## amorphous Si3N4 surface with 4.3 NH2 nm⁻² and 4.3 NH nm⁻², reaction N-H* + MoCl5 → N-MoCl4* + HCl at a full inhibitor layer of CF3C2H4SH (bound by CF3C2H4SH + NH2* → C3H4SF3* + NH3; 3.4 per nm²), less one molecule per cell,, 1.16 nm² slab cell, gas phase at 10 Pa
transition-state theory on r²SCAN+rVV10 results
remark: not checked against measurements; from a constrained structure, not a true saddle; its edge-sharing tetrahedra may be unusually reactive; one patch of a glass that a learned potential made; the reference layer relaxed to a lower form; the slab has a lower form; with estimated vibrations
activation energy for reaction out of the adsorbed state from the Arrhenius equation at 400 °C: 0.93 eV
log10(ν / s⁻¹) of the reaction out of the adsorbed state at 400 °C: 12.4
log10(k/s⁻¹) from the adsorbed state at 400 °C: 5.5
log10 of the reaction probability at 400 °C: -5.2

## non-crystalline SiO2 with 4.1 surface OH groups per square nanometer, reaction O-H* + MoO2Br2 → O-MoO2Br* + HBr at a full inhibitor layer of bis(dimethylamino)dimethylsilane (bound by SiMe2(NMe2)2 + H* → SiC4H12N* + C2H7N; 2.1 per nm²), less one molecule per cell,, 1.45 nm² slab cell, gas phase at 10 Pa
transition-state theory on optB88-vdW//r²SCAN+rVV10 results
remark: not checked against measurements; a higher saddle may lie on the way; an unconfirmed saddle; one patch of a glass that a learned potential made; the reference layer relaxed to a lower form; the slab has a lower form; with estimated vibrations
activation energy for reaction out of the adsorbed state from the Arrhenius equation at 400 °C: 0.70 eV
log10(k/s⁻¹) from the adsorbed state at 400 °C: 7.7
log10 of the reverse rate constant in s⁻¹ at 400 °C: 10.1
log10 of the reaction probability at 400 °C: -4.5

## clean ruthenium (0001) surface, reaction Ru(EtCp)2 → C14H17Ru* + H* (by C-H scission; Ru(EtCp)2 = bis(ethylcyclopentadienyl)ruthenium) at a full inhibitor layer of methoxytrimethylsilane (bound by SiMe3(OMe) → SiC4H11O* + ½ H2; 2.5 per nm²), 1.57 nm² slab cell, gas phase at 10 Pa
transition-state theory on optB88-vdW//r²SCAN+rVV10 results
remark: not checked against measurements; an unconfirmed saddle; with estimated vibrations
activation energy for reaction out of the adsorbed state from the Arrhenius equation at 250 °C: 1.17 eV
log10(k/s⁻¹) from the adsorbed state at 250 °C: 1.5
log10 of the reverse rate constant in s⁻¹ at 250 °C: 4.4
log10 of the reaction probability at 250 °C: -9.6

## amorphous Al2O3 with 7.2 OH per nm², reaction [C6H6N]* + W(CO)6 → [C6H6N]W(CO)5* + CO at a full inhibitor layer of aniline (bound by aniline + OH* → C6H6N* + H2O; 4.5 per nm²), less one molecule per cell,, 1.11 nm² cell, gas at 10 Pa
transition-state theory on r²SCAN+rVV10 results
remark: not checked against measurements; one patch of a glass that a learned potential made; the slab has a lower form; with estimated vibrations
activation energy for reaction out of the adsorbed state from the Arrhenius equation at 250 °C: 1.82 eV
log10(ν / s⁻¹) of the reaction out of the adsorbed state at 250 °C: 12.1
log10(k/s⁻¹) from the adsorbed state at 250 °C: -5.4
log10 of the reverse rate constant in s⁻¹ at 250 °C: 4.8
log10 of the reaction probability at 250 °C: -18.4

## bare Cu(110), reaction H2 → H* + H*, 1.08 nm² cell, gas at 10 Pa
transition-state theory on optB88-vdW//r²SCAN+rVV10 results
remark: r2SCAN+rVV10 missed its lab check on barriers
activation energy for reaction out of the adsorbed state from the Arrhenius equation at 250 °C: 0.48 eV
log10(k/s⁻¹) from the adsorbed state at 250 °C: 8.0
log10 of the reverse rate constant in s⁻¹ at 250 °C: 5.6
log10 of the reaction probability at 250 °C: -7.4

## bare TiN(100) surface, reaction [C4H3S]* + Ru(tmm)(CO)3 → [C4H3S]Ru(tmm)(CO)2* + CO (Ru(tmm)(CO)3 = tricarbonyl(trimethylenemethane)ruthenium) at a full inhibitor layer of thiophene (bound by thiophene → C4H3S* + ½ H2; 3.9 per nm²), 1.78 nm² slab cell, gas phase at 10 Pa
transition-state theory on optB88-vdW//r²SCAN+rVV10 results
remark: not checked against measurements; with estimated vibrations
activation energy for reaction out of the adsorbed state from the Arrhenius equation at 250 °C: 1.78 eV
log10(k/s⁻¹) from the adsorbed state at 250 °C: -4.1
log10 of the reverse rate constant in s⁻¹ at 250 °C: 9.6
log10 of the reaction probability at 250 °C: -15.0

## non-crystalline HfO2 with 6.7 surface OH groups per square nanometer, reaction O-H* + HfCp(NMe2)3 → O-Hf(C5H5)(NMe2)2* + HNMe2 (HfCp(NMe2)3 = (cyclopentadienyl)tris(dimethylamido)hafnium) at a full inhibitor layer of bis(dimethylamino)dimethylsilane (bound by SiMe2(NMe2)2 + H* → SiC4H12N* + C2H7N; 1.7 per nm²), 1.19 nm² slab cell, gas phase at 10 Pa
transition-state theory on r²SCAN+rVV10 results
remark: not checked against measurements; one patch of a glass that a learned potential made; with estimated vibrations
activation energy for reaction out of the adsorbed state from the Arrhenius equation at 250 °C: 1.80 eV
log10(ν / s⁻¹) of the reaction out of the adsorbed state at 250 °C: 8.1
log10(k/s⁻¹) from the adsorbed state at 250 °C: -9.3
log10 of the reaction probability at 250 °C: -21.9

## clean molybdenum (110) surface, reaction MoOF4 → MoOF3* + F* at a full inhibitor layer of bis(dimethylamino)dimethylsilane (bound by SiMe2(NMe2)2 → SiC6H17N2* + ½ H2; 2.0 per nm²), less one molecule per cell,, 1.54 nm² slab cell, gas phase at 10 Pa
transition-state theory on optB88-vdW//r²SCAN+rVV10 results
remark: not checked against measurements; with estimated vibrations
activation energy for reaction out of the adsorbed state from the Arrhenius equation at 400 °C: 0.14 eV
log10(k/s⁻¹) from the adsorbed state at 400 °C: 12.2
log10 of the reverse rate constant in s⁻¹ at 400 °C: 10.1
log10 of the gross forward rate per site in s⁻¹ at 400 °C, not corrected for the reverse reaction: 4.2